SevenNet-l3i5 (machine-learned potential) predicts that Sr2CaRu3O9 in P4/mmm has an elastic constant C44 of 50.52 GPa, a Poisson's ratio (Hill average) of 0.345, a longitudinal speed of sound in a polycrystal of 6.142 km/s, a transverse speed of sound in a polycrystal of 2.987 km/s and an elastic Debye temperature of 430.9 K.